Computed values

Formula & Symmetry & Case & Theory & Remark & Result \\
\hline
ordered BaSe$_{0.5}$Te$_{0.5}$(11$\bar{2}$0) surface & R$\bar{3}$m, No. 166 & slab thickness = 9.5 Å & HSE06 & - & calculated bandgap energy 2.53 eV \\
TiTaMo$_{3}$(010) surface & Fmm2, No. 42 & slab thickness = 9.1 Å & r2SCAN & - & electron work function 4.65 eV \\
TiMo5Al2 & P-4m2 & - & LDA & doubtful: it includes the strain energy of another functional's geometry & heat of formation -0.27 eV atom⁻¹ \\
KMoPO$_{5}$Cl(100) surface & P4/nmm, No. 129 & slab thickness = 9.7 Å & LDA & doubtful: it includes the strain energy of another functional's geometry & surface energy per unit area 0.67 J m⁻² \\